{"compound": "OH adsorbed on Ir(211) precovered with 1.6 acac per nm²", "system": "1.82 nm² cell, acac: acetylacetonate", "method": "rev-vdW-DF2", "remark": "this method missed its lab check on clean surfaces; the layer has a lower arrangement that the search missed; the search may have missed a lower arrangement of the layer; the clean surface's cell may differ in width", "ΔE_ads relative to the clean surface (positive = weaker adsorption) [eV]": 0.09}
{"compound": "HF-mediated Si–O bond scission in the SiO2 model cluster SiF3-OSi(OH)3 in water", "system": "2 further explicit waters, etchant at 1 mol/L, associative path", "method": "PBE0-D3(BJ)/SMD//B3LYP-D4", "remark": "this method missed its lab check", "free energy of the product complex with respect to the isolated reactants at 25 °C [kJ mol⁻¹]": 16.1}